- KAg (R-3m), (0001) surface: r²SCAN+rVV10 γ_surf 0.11 J/m^2
- Heusler Au2ZrIn (Fm-3m, cubic), (331) surface: r²SCAN+rVV10 γ_surf 1.36 J/m^2